{"formula": "thermal ALD of CuAl on Al/Cu-terminated η2-CuAl(001) (axes b < c < a) from [Cu(iPr-amd)]2, then Al(CH3)3, then H2", "case": "doses: 10 Pa for 2 s then 100 Pa for 10 s then 100 Pa for 10 s, with 5 s purges, iPr-amd: N,N'-diisopropylacetamidinate", "xc": "a mean-field microkinetic model on rev-vdW-DF2 (worse than guessing on published processes)", "remark": "this model missed its lab check; growth from the precursor alone may be false; the precursor already loosens a ligand as it lands; the model has no sink for the precursor's carbon, so any that stays limits growth; saturation is unsure, as dense layers rebuild the surface; self-limited growth, off the film's composition, with solid C favoured; not yet steady", "net Al GPC at 300 °C [atoms/nm²]": 0.15, "net Cu GPC at 300 °C [atoms/nm²]": 0.34}
{"formula": "thermal ALD of NiAl on Al-terminated NiAl(100) using Ni(CH2CHCH2)2 followed by AlH3(N(CH3)3)", "case": "doses: 10 Pa for 2 s then 100 Pa for 10 s, with 5 s purges", "xc": "a mean-field microkinetic model on optB88-vdW//rev-vdW-DF2 (worse than guessing on published processes)", "remark": "this model missed its lab check; growth from the precursor alone may be false; the model has no sink for the precursor's carbon, so any that stays limits growth; saturation is unsure, as dense layers rebuild the surface; the cycles deposit an excess of the co-reactant's metal, with solid C favoured; the co-reactant alone keeps depositing its own metal", "net Al GPC at 200 °C [atoms/nm²]": 120000, "net Ni GPC at 200 °C [atoms/nm²]": 0.016}
{"formula": "thermal ALD of ZrAl3 on Al-terminated D023-ZrAl3(110) from Zr(CH3O)(MeCp)2(CH3), then Al(CH3)2Cl, then H2", "case": "doses: 10 Pa for 2 s then 100 Pa for 10 s then 100 Pa for 10 s, with 5 s purges", "xc": "a mean-field microkinetic model on rev-vdW-DF2 (worse than guessing on published processes)", "remark": "this model missed its lab check; the model has no sink for the precursor's carbon, so any that stays limits growth; no growth of ZrAl3, with solid C favoured; that may be false, as this functional puts deposition too far uphill; the co-reactant alone keeps depositing its own metal; not yet steady", "net Al GPC at 400 °C [atoms/nm²]": -0.074, "net Zr GPC at 400 °C [atoms/nm²]": -0.025}
{"formula": "thermal ALD of CuAl2 on Al/Cu-terminated θ-CuAl2(101) from [CuCl]3, then Al(N(CH3)2)3, then H2", "case": "doses: 10 Pa for 2 s then 100 Pa for 10 s then 100 Pa for 10 s, with 5 s purges", "xc": "a mean-field microkinetic model on optB88-vdW//rev-vdW-DF2 (worse than guessing on published processes)", "remark": "this model missed its lab check; growth may be false or begin too cold, as the functionals may put it too far downhill; growth from the precursor alone may be false; saturation is unsure, as dense layers rebuild the surface; self-limited growth, off the film's composition, with solid C favoured", "net Al GPC at 200 °C [atoms/nm²]": 0.39, "net Cu GPC at 200 °C [atoms/nm²]": 12}
{"formula": "thermal ALD of Ni2Al3 on Al-terminated Ni2Al3(10-11) from NiCl2, then AlI3, then H2", "case": "doses: 10 Pa for 2 s then 100 Pa for 10 s then 100 Pa for 10 s, with 5 s purges", "xc": "a mean-field microkinetic model on optB88-vdW//rev-vdW-DF2 (worse than guessing on published processes)", "remark": "this model missed its lab check; growth may be false or begin too cold, as the functionals may put it too far downhill; growth from the precursor alone may be false; unlimited, CVD-like growth from an endless supply of gas, off the film's composition", "net Al GPC at 400 °C [atoms/nm²]": 0.00, "net Ni GPC at 400 °C [atoms/nm²]": 2.7}
{"formula": "thermal ALD of RuAl on Al-terminated RuAl(100) from Ru(acac)2(CO)2, then Al(CH3)3, then H2", "case": "doses: 10 Pa for 2 s then 100 Pa for 10 s then 100 Pa for 10 s, with 5 s purges, acac: acetylacetonate", "xc": "a mean-field microkinetic model on r2SCAN+rVV10//rev-vdW-DF2 (worse than guessing on published processes)", "remark": "this model missed its lab check; the precursor already loosens a ligand as it lands; the model has no sink for the precursor's carbon, so any that stays limits growth; saturation is unsure, as dense layers rebuild the surface; no growth of RuAl, with solid Al2O3 favoured; that may be false, as this functional puts deposition too far uphill; the co-reactant alone keeps depositing its own metal; not yet steady", "net Al GPC at 300 °C [atoms/nm²]": 0.20}